Q: What does DFT-PBEsol give for Ti₂Nb₂C₃N in I4/mmm?
A: The enthalpy of formation is -1.04 eV atom⁻¹.

Task: estimate the PET-OMat-S+D3(BJ) (machine-learned potential) result for Al₃InP₂As₂ in Pm.
Answer: enthalpy of formation -0.38 eV atom⁻¹